At the HSE06 level, an O_i center in Ag5PO4Se [P4/nmm] shows a (0/1+) CTL above the VBM of 0.06 eV and a (0/1+) CTL below the CBM of 1.29 eV.
According to r2SCAN+rVV10 with HSE06 band edges, Sb on Al's site in Ga7AlSb8 [F-43m] (in the growth that favours it most) (remark: further charges may be stable) has a formation energy (charge +2, Fermi level at VBM) of 0.73 eV, a formation energy (charge +1, Fermi level at VBM) of 1.07 eV and a formation energy (charge 0, Fermi level at VBM) of 1.81 eV.
At the PBE0 level, a nearest-neighbor N_O–Al_Si pair in HfSiO4 [I41/amd] shows an association energy for (Al_Si-N_O)[3+] formed from Al_Si[1-] + N_O[4+] (positive if bound) of 4.07 eV, an association energy for (Al_Si-N_O)[1-] formed from Al_Si[1-] + N_O[0] (positive if bound) of -0.26 eV and an association energy for (Al_Si-N_O)[2-] formed from Al_Si[1-] + N_O[1-] (positive if bound) of -1.03 eV.
According to r²SCAN, a (0001)-oriented surface of Sc8C4N [R-3m] (3 Sc termination above Sc) has a work function φ of 4.20 eV.
At the r²SCAN level, diffusion of Al-site Hf via Al vacancies in AlN (wurtzite, doubly negative) (remark: this method missed its lab check) shows a migration energy E_m for 3D transport of 2.92 eV.
According to r2SCAN with HSE06 band edges, Li on Ca's site in Ca4Al2Si2O11 [C2] (site 2a at 0 0 0) (remark: further charges may be stable) has a (1-/0) CTL above the VBM of 1.41 eV and a (1-/0) CTL below the CBM of 5.16 eV.
At the r2SCAN with HSE06 band edges level, an Er_Zr center in ZrMgN2 [R-3m] (under the most favorable growth conditions for the defect) shows a defect formation enthalpy with the Fermi energy at midgap of 1.05 eV.
According to r2SCAN with HSE06 band edges, interstitial H in cotunnite HfO2 [Pnma] has a (1-/1+) CTL above the VBM of 3.85 eV and a (1-/1+) CTL below the CBM of 1.13 eV.